Calculated properties

We ran HSE06+D3 on trigonal Bi$_{4}$P$_{2}$S$_{3}$ [P-3m1] and found that its theoretical band gap E$_{g}$ is 1.1 eV.